Calculated properties

Calculations on a (010) film of Sr2Ag2Ge (about 12 Å thick (on the ordered crystal's own axes), with Zn for the outermost Ag) with HSE06 yield a theoretical VBM–CBM gap of 0.00 eV.

With r2SCAN, we obtain for rhombohedral Al7 F2 Ga7 O12 in R$\bar{3}$ (dopants far apart) a minimum distance between the two fluorine atoms of 4.428 Å.

With HLE17, we obtain for rhombohedral Rb1 S2 Tb1 in R$\bar{3}$m a maximum spin magnetic moment on a single atom of 5.477 μ_B.

With r2SCAN+rVV10, we obtain for hexagonal Fe1 Pt3 in P6$_3$/mmc (remark: doubtful) a spin polarization ratio near the Fermi energy of -18.82 %.

Calculations on orthorhombic B1 Ga3 P4 in Pmm2 with r2SCAN yield a ΔE$_f$ of -0.38 eV per atom.

With PBEsol+DMFT, we obtain for Sn$_\text{Fe}$ in perovskite SrFeO$_3$ (1 in every 7 substituted) a maximum dynamically screened moment of a d shell in the paramagnetic state of 3.733 μ_B and a largest equal-time local magnetic moment of any d shell of 3.892 μ_B.

With PBEsol, we obtain for monoclinic Cd2 Pb2 S3 Te1 in Cm a cell volume per atom of 24.7 Å3/atom.

Calculations on a sheet of Hf3ZrSe6Te2 in Cm (2 layers) with r2SCAN yield a conduction band minimum below the vacuum level of 4.98 eV.

Calculations on a cubic H6 Ru1 Sr2(110) slab in Fm$\bar{3}$m (thickness t = 8.0 Å) with HSE06 yield a surface energy of 0.76 J/m^2.

Calculations on Vac$_\text{Hg}^{0}$ (site 1 of 2) in monoclinic Cd5 Hg2 Te7 in Cm (pure-element reservoirs, 42-atom supercell) with r2SCAN yield a ΔE$_f$ of 1.91 eV.

With DD-r2SCANH, we obtain for elpasolite Rb$_2$NaCuF$_6$ (remark: doubtful) a theoretical widest gap in the density of states around E$_F$ of 6.866 eV.

With PBEsol, we obtain for a monoclinic Cu1 Ir1 S2(100) slab in C2/m (thickness t = 5.8 Å) (remark: doubtful: the cells may differ in a second way, such as a distortion that only some of them made, so their differences needn't come from the stated change) a theoretical VBM–CBM gap of 0.47 eV.